Computed values

We ran HSE06 on Na substituting for W in WP2 (Cmc21) (1 in 12) and found that its energy of substitution is 3.42 eV.
We ran r2SCAN on a (110) slab of manganese iron arsenide MnFeAs (F4̄3m, #216) (5.7 Å film) (remark: doubtful) and found that its mean density of states in a window of roughly ±0.2 eV centred on EF is 0.573 states/eV per atom, its spin polarization near EF is 16.51 % and its highest spin magnetic moment among all atomic sites is 4.010 Bohr magnetons.